Computed values

InGa3Se4 in #156 by PBE+rVV10L → cell volume per atom 26.6 Å³ per atom
titanium monosilicide in #65 by WC → cell volume per atom 14.3 Å³ per atom